HSE06 predicts that YOs₃B₂ [P6/mmm, #191] has a minimum optical phonon frequency ω_min at the Γ point (imaginary modes negative) of -40.46 cm-1.